First-principles data

crystal & symmetry & method & result \\
\hline
I2La2Pt & No. 166 & rev-vdW-DF2 & V/N 35.0 Å³ per atom \\
Ti2O3(OH)2·2H2O & No. 12 & r²SCAN & magnetization M 0.00 Bohr magnetons per atom \\